Simulation summary

r²SCAN gives a (001)-oriented surface of W$_{5}$Ta$_{6}$Ti in Immm (remark: on the TiTa2W side of (001), next to Ta and Ti) a r2SCAN activation energy for dissociation of adsorbed CO$_{2}$ of 0.07 eV and a r2SCAN transition-state energy for CO$_{2}$ dissociation of -2.97 eV. r²SCAN gives a (100)-oriented surface of Rh$_{4}$SrAs$_{12}$ in Im$\bar{3}$ (remark: on the SrAs4 side of (100), next to As and Sr) a r2SCAN activation energy for dissociation of adsorbed CO$_{2}$ of 1.65 eV, a r2SCAN CO$_{2}$(g) dissociative chemisorption barrier of 1.234 eV and a r2SCAN transition-state energy for CO$_{2}$ dissociation of 1.23 eV. r²SCAN gives a (0001)-oriented surface of Cu$_{2}$MgBa$_{2}$ in R$\bar{3}$m (remark: on (0001), nearest to Ba) a r2SCAN activation energy for dissociation of adsorbed CO$_{2}$ of 0.81 eV and a r2SCAN transition-state energy for CO$_{2}$ dissociation of -1.74 eV. r²SCAN gives a (10$\bar{1}$0)-oriented surface of Sn$_{6}$Fe$_{6}$Sc in P6/mmm (remark: on the ScFe2Sn2 side of (10−10), C next to Fe, O to Fe and Sc) a r2SCAN activation energy for dissociation of adsorbed CO$_{2}$ of 0.67 eV. r²SCAN gives a (010)-oriented surface of Cu$_{2}$GeSe$_{2}$S in Imm2 (remark: on (010), C next to Se, O to Cu and Ge) a r2SCAN activation energy for dissociation of adsorbed CO$_{2}$ of 2.21 eV, a r2SCAN CO$_{2}$(g) dissociative chemisorption barrier of 2.066 eV, a CO$_{2}$ dissociated-state energy with the fragments next to each other (r2SCAN meta-GGA) of 1.61 eV and a r2SCAN transition-state energy for CO$_{2}$ dissociation of 2.07 eV.